compound  symmetry  functional  result
monoclinic Si₂H₅Cl₃  Cm  r²SCAN+D4  cell volume per atom 20 Å³ per atom
orthorhombic BaCdOS  Cmcm  r²SCAN  mass per unit volume 5.68 g/cc; E_coh 4.06 eV/atom